First-principles data

a free-standing (01-11) film of 6 cation layers cut from hexagonal (P-3m1) La2O3, indexed on a 3.9 × 3.9 × 6.1 Å cell, 2×1 cell, with 1 H2O taken up on each face per 55 Å² cell | r²SCAN on r²SCAN+rVV10 geometries (remark: not checked against measurements) | energy relative to the bulk hexagonal (P-3m1) phase and free H2O at 0 K: 79.2 meV per cation